Compound & Case & Theory & Remark & Result \\
\hline
near-interfacial O vacancy in the am-Al$_{2}$O$_{3}$/ZnO(11$\bar{2}$0) heterostructure & d = 0.8 Å from interface 2 into a-Al$_{2}$O$_{3}$, first shell 2 Al / 1 Zn & HSE06 & one site in one model & net spin moment (charge state +1) 1 μB; shortest distance across the vacancy, Al-Zn (charge state +1) 3.55 Å; largest Hirshfeld spin of one atom, on Al (charge state +1) 0.43 μB \\
regular O atom (as a self-trapping site) near the interface of amorphous HfO2 on amorphous SiO2 & 2-coordinated site (all Hf) in amorphous HfO$_{2}$, 1.1 Å away from interface 1 & HSE06 & one site in one model & net spin moment (charge state +2) 0.00 μB \\